First-principles data

## NbSi2C3 [Cm]
HSE06 results
average DOS within approximately ±0.4 eV of the Fermi level: 0.291 states/eV per atom

## PuH3 [No. 194], Y_Pu, on 1 of 6 sublattice sites
GGA-PBEsol results
remark: not the ground state
average DOS within approximately ±0.4 eV of the Fermi level: 1.083 states/eV per atom
spin polarisation in the vicinity of the Fermi level: 96.35 %
net spin magnetization integrated over the cell: 24.74 μ_B
maximum local spin moment: 3.937 μ_B